crystal  system  method  remark  adsorption energy (negative if bound) [eV]
GaMe adsorbed on α-cristobalite SiO2(101) with 4.9 single silanols per nm²  coverage 0.61 per nm², intact  r2SCAN+rVV10  this method missed its lab check; at best metastable, as a reacted form is lower in r2SCAN+rVV10  -0.75